Computed values

According to r²SCAN, GeO2 in Ama2 has an electron DOS effective mass of 0.49 m_e, an effective density of states in the conduction band at 300 K of 8.7e+18 cm⁻³, a splitting between the lowest and second-lowest conduction bands of 1.63 eV, a valence-band hole effective mass of 12 m_e, a density of states effective mass of holes of 9.3 m_e and an effective density of states at the valence band edge at 300 K of 7.2e+20 cm⁻³.
According to r²SCAN, GaAlN2 in Pmc21 has an electron DOS effective mass of 0.26 m_e, an effective density of states in the conduction band at 300 K of 3.3e+18 cm⁻³, a splitting between the lowest and second-lowest conduction bands of 2.08 eV, a valence-band hole effective mass of 1.8 m_e, a density of states effective mass of holes of 2.8 m_e and an effective density of states at the valence band edge at 300 K of 1.2e+20 cm⁻³.
According to r²SCAN, Ca2H2(CN2) in P-3m1 has an electron DOS effective mass of 2.4 m_e, an effective density of states in the conduction band at 300 K of 9.2e+19 cm⁻³, a splitting between the lowest and second-lowest conduction bands of 1.53 eV, a valence-band hole effective mass of 1.5 m_e, a density of states effective mass of holes of 5.2 m_e and an effective density of states at the valence band edge at 300 K of 3e+20 cm⁻³.
At the r2SCAN+rVV10 level, RbMnAuS2 in Cmme shows an electron DOS effective mass of 0.62 m_e, an effective density of states in the conduction band at 300 K of 1.2e+19 cm⁻³, an E(next same-spin CB) − E(lowest CB) of 0.05 eV, a valence-band hole effective mass of 0.87 m_e, a density of states effective mass of holes of 2.3 m_e and an effective density of states at the valence band edge at 300 K of 8.9e+19 cm⁻³.
According to r2SCAN+rVV10, Fr2RbYBr6 in Fm-3m has an electron DOS effective mass of 0.36 m_e, an effective density of states in the conduction band at 300 K of 5.5e+18 cm⁻³, a splitting between the lowest and second-lowest conduction bands of 0.13 eV, a valence-band hole effective mass of 2.7 m_e, a density of states effective mass of holes of 9.4 m_e and an effective density of states at the valence band edge at 300 K of 7.2e+20 cm⁻³.
According to r²SCAN, Li3Y2BiSe6 in C2/m has an electron DOS effective mass of 1.2 m_e, an effective density of states in the conduction band at 300 K of 3.2e+19 cm⁻³, a splitting between the lowest and second-lowest conduction bands of 0.16 eV, a valence-band hole effective mass of 1.0 m_e, a density of states effective mass of holes of 3.1 m_e and an effective density of states at the valence band edge at 300 K of 1.3e+20 cm⁻³.
According to r²SCAN, KNO3 in R3m has an electron DOS effective mass of 3.3 m_e, an effective density of states in the conduction band at 300 K of 1.5e+20 cm⁻³, a splitting between the lowest and second-lowest conduction bands of 4.33 eV, a valence-band hole effective mass of 4.1 m_e, a density of states effective mass of holes of 4.7 m_e and an effective density of states at the valence band edge at 300 K of 2.5e+20 cm⁻³.
According to r2SCAN+U, Li5MnBr8 in Cmmm has an electron DOS effective mass of 5.8 m_e, an effective density of states in the conduction band at 300 K of 3.5e+20 cm⁻³, an E(next same-spin CB) − E(lowest CB) of 2.92 eV, a valence-band hole effective mass of 12 m_e, a density of states effective mass of holes of 9.6 m_e and an effective density of states at the valence band edge at 300 K of 7.5e+20 cm⁻³.
At the r²SCAN level, Pb2Cm2O7 in Fd-3m shows an electron DOS effective mass of 0.26 m_e, an effective density of states in the conduction band at 300 K of 3.3e+18 cm⁻³, an E(next same-spin CB) − E(lowest CB) of 2.42 eV, a valence-band hole effective mass of 2.6 m_e, a density of states effective mass of holes of 4.7 m_e and an effective density of states at the valence band edge at 300 K of 2.6e+20 cm⁻³.
At the r²SCAN level, Sr4Bi2O9 in P21/c shows an electron DOS effective mass of 0.99 m_e, an effective density of states in the conduction band at 300 K of 2.5e+19 cm⁻³, a splitting between the lowest and second-lowest conduction bands of 0.00 eV, a valence-band hole effective mass of 28 m_e, a density of states effective mass of holes of 16 m_e and an effective density of states at the valence band edge at 300 K of 1.6e+21 cm⁻³.
At the r2SCAN+U level, Na2VCl6 in P21/c shows an electron DOS effective mass of 4.8 m_e, an effective density of states in the conduction band at 300 K of 2.6e+20 cm⁻³, an E(next same-spin CB) − E(lowest CB) of 0.00 eV, an opposite-spin CB edge relative to the overall CB minimum of 0.81 eV, a valence-band hole effective mass of 7.9 m_e and a density of states effective mass of holes of 7.5 m_e.
According to r²SCAN, HgAs2O6 in P-31m has an electron DOS effective mass of 0.23 m_e, an effective density of states in the conduction band at 300 K of 2.7e+18 cm⁻³, a splitting between the lowest and second-lowest conduction bands of 3.98 eV, a valence-band hole effective mass of 1.1 m_e, a density of states effective mass of holes of 7.0 m_e and an effective density of states at the valence band edge at 300 K of 4.6e+20 cm⁻³.
According to r2SCAN+rVV10, NaMgBi in P4/nmm has an electron DOS effective mass of 0.071 m_e, an effective density of states in the conduction band at 300 K of 4.8e+17 cm⁻³, a splitting between the lowest and second-lowest conduction bands of 0.38 eV, a valence-band hole effective mass of 0.37 m_e, a density of states effective mass of holes of 2.2 m_e and an effective density of states at the valence band edge at 300 K of 8.3e+19 cm⁻³.
According to r2SCAN+rVV10, Rb2LiPCl6 in Fm-3m has an electron DOS effective mass of 1.8 m_e, an effective density of states in the conduction band at 300 K of 6e+19 cm⁻³, a splitting between the lowest and second-lowest conduction bands of 0.94 eV, a valence-band hole effective mass of 1.4 m_e, a density of states effective mass of holes of 5.0 m_e and an effective density of states at the valence band edge at 300 K of 2.8e+20 cm⁻³.
According to r²SCAN, Pr3(BO3)2Cl3 in P63/m has an electron DOS effective mass of 8.1 m_e, an effective density of states in the conduction band at 300 K of 5.8e+20 cm⁻³, a splitting between the lowest and second-lowest conduction bands of 0.00 eV, a valence-band hole effective mass of 2.7 m_e, a density of states effective mass of holes of 4.8 m_e and an effective density of states at the valence band edge at 300 K of 2.6e+20 cm⁻³.
According to r2SCAN+U+rVV10, Fe(SO4)2 in C2/m has an electron DOS effective mass of 8.4 m_e, an effective density of states in the conduction band at 300 K of 6.1e+20 cm⁻³, an E(next same-spin CB) − E(lowest CB) of 1.33 eV, a valence-band hole effective mass of 11 m_e, a density of states effective mass of holes of 13 m_e and an effective density of states at the valence band edge at 300 K of 1.2e+21 cm⁻³.
At the r²SCAN level, SrScO(AsO4) in C2/c shows an electron DOS effective mass of 0.52 m_e, an effective density of states in the conduction band at 300 K of 9.4e+18 cm⁻³, a splitting between the lowest and second-lowest conduction bands of 1.28 eV, a valence-band hole effective mass of 1.3 m_e, a density of states effective mass of holes of 6.9 m_e and an effective density of states at the valence band edge at 300 K of 4.5e+20 cm⁻³.
According to r²SCAN, La2Cu2O5 in C2/m has an electron DOS effective mass of 14 m_e, an effective density of states in the conduction band at 300 K of 1.3e+21 cm⁻³, an E(next same-spin CB) − E(lowest CB) of 0.54 eV, a valence-band hole effective mass of 1.2 m_e, a density of states effective mass of holes of 6.5 m_e and an effective density of states at the valence band edge at 300 K of 4.1e+20 cm⁻³.
At the r²SCAN level, K2ZrF6 in C2/c shows an electron DOS effective mass of 10 m_e, an effective density of states in the conduction band at 300 K of 8.5e+20 cm⁻³, a splitting between the lowest and second-lowest conduction bands of 0.21 eV, a valence-band hole effective mass of 13 m_e, a density of states effective mass of holes of 16 m_e and an effective density of states at the valence band edge at 300 K of 1.5e+21 cm⁻³.
According to r2SCAN+U, Mg3Mn3O4(BO3)2 in P1 has an electron DOS effective mass of 4.9 m_e, an effective density of states in the conduction band at 300 K of 2.8e+20 cm⁻³, an E(next same-spin CB) − E(lowest CB) of 0.20 eV, an opposite-spin CB edge relative to the overall CB minimum of 0.00 eV, a valence-band hole effective mass of 5.6 m_e and a density of states effective mass of holes of 5.2 m_e.
According to r²SCAN, Zn2PaPuO8 in Cmmm has an electron DOS effective mass of 3.5 m_e, an effective density of states in the conduction band at 300 K of 1.6e+20 cm⁻³, an E(next same-spin CB) − E(lowest CB) of 0.01 eV, an opposite-spin CB edge relative to the overall CB minimum of 0.17 eV, a valence-band hole effective mass of 1.9 m_e and a density of states effective mass of holes of 4.2 m_e.
At the r²SCAN level, Li4SnGeO6 in C2 shows an electron DOS effective mass of 0.48 m_e, an effective density of states in the conduction band at 300 K of 8.4e+18 cm⁻³, a splitting between the lowest and second-lowest conduction bands of 2.83 eV, a valence-band hole effective mass of 2.5 m_e, a density of states effective mass of holes of 5.3 m_e and an effective density of states at the valence band edge at 300 K of 3.1e+20 cm⁻³.
According to r²SCAN, Ba4TiRu3O12 in R-3m has an electron DOS effective mass of 14 m_e, an effective density of states in the conduction band at 300 K of 1.4e+21 cm⁻³, an E(next same-spin CB) − E(lowest CB) of 0.00 eV, a valence-band hole effective mass of 4.1 m_e, a density of states effective mass of holes of 6.7 m_e and an effective density of states at the valence band edge at 300 K of 4.3e+20 cm⁻³.
At the r²SCAN level, Zn4Si2O7(OH)2·H2O in Imm2 shows an electron DOS effective mass of 0.43 m_e, an effective density of states in the conduction band at 300 K of 7e+18 cm⁻³, a splitting between the lowest and second-lowest conduction bands of 3.45 eV, a valence-band hole effective mass of 4.9 m_e, a density of states effective mass of holes of 7.8 m_e and an effective density of states at the valence band edge at 300 K of 5.4e+20 cm⁻³.
According to r²SCAN, KSr2Ta3O10 in P4/mmm has an electron DOS effective mass of 0.88 m_e, an effective density of states in the conduction band at 300 K of 2.1e+19 cm⁻³, a splitting between the lowest and second-lowest conduction bands of 0.69 eV, a valence-band hole effective mass of 3.4 m_e, a density of states effective mass of holes of 8.4 m_e and an effective density of states at the valence band edge at 300 K of 6.1e+20 cm⁻³.
According to r2SCAN+rVV10, CsLiPuTe3 in Cmcm has an electron DOS effective mass of 7.2 m_e, an effective density of states in the conduction band at 300 K of 4.9e+20 cm⁻³, an E(next same-spin CB) − E(lowest CB) of 0.00 eV, a valence-band hole effective mass of 2.0 m_e, a density of states effective mass of holes of 3.0 m_e and an effective density of states at the valence band edge at 300 K of 1.3e+20 cm⁻³.
According to r2SCAN+U, LaCrRuO6 in P-1 has an electron DOS effective mass of 15 m_e, an effective density of states in the conduction band at 300 K of 1.5e+21 cm⁻³, an E(next same-spin CB) − E(lowest CB) of 0.00 eV, a valence-band hole effective mass of 8.0 m_e, a density of states effective mass of holes of 7.9 m_e and an effective density of states at the valence band edge at 300 K of 5.6e+20 cm⁻³.
According to r2SCAN+rVV10, Na3LaAc2S6 in C2/m has an electron DOS effective mass of 1.5 m_e, an effective density of states in the conduction band at 300 K of 4.4e+19 cm⁻³, a splitting between the lowest and second-lowest conduction bands of 0.37 eV, a valence-band hole effective mass of 1.9 m_e, a density of states effective mass of holes of 6.3 m_e and an effective density of states at the valence band edge at 300 K of 4e+20 cm⁻³.
According to r2SCAN+rVV10, NaLiCaCl4 in Imma has an electron DOS effective mass of 2.0 m_e, an effective density of states in the conduction band at 300 K of 7.3e+19 cm⁻³, a splitting between the lowest and second-lowest conduction bands of 0.14 eV, a valence-band hole effective mass of 2.3 m_e, a density of states effective mass of holes of 4.8 m_e and an effective density of states at the valence band edge at 300 K of 2.7e+20 cm⁻³.
At the r2SCAN+U level, K2CoF5 in Pmmm shows an electron DOS effective mass of 32 m_e, an effective density of states in the conduction band at 300 K of 4.6e+21 cm⁻³, an E(next same-spin CB) − E(lowest CB) of 0.03 eV, a density of states effective mass of holes of 24 m_e, an effective density of states at the valence band edge at 300 K of 3e+21 cm⁻³ and a ΔE to next VB (same spin) of 0.21 eV.
According to r²SCAN, Na6MnS4 in P63mc has an electron DOS effective mass of 0.36 m_e, an effective density of states in the conduction band at 300 K of 5.4e+18 cm⁻³, an E(next same-spin CB) − E(lowest CB) of 0.75 eV, a valence-band hole effective mass of 8.4 m_e, a density of states effective mass of holes of 7.5 m_e and an effective density of states at the valence band edge at 300 K of 5.1e+20 cm⁻³.
According to r²SCAN, NaGa(CO3)2 in R-3 has an electron DOS effective mass of 0.97 m_e, an effective density of states in the conduction band at 300 K of 2.4e+19 cm⁻³, a splitting between the lowest and second-lowest conduction bands of 1.41 eV, a valence-band hole effective mass of 5.9 m_e, a density of states effective mass of holes of 29 m_e and an effective density of states at the valence band edge at 300 K of 3.9e+21 cm⁻³.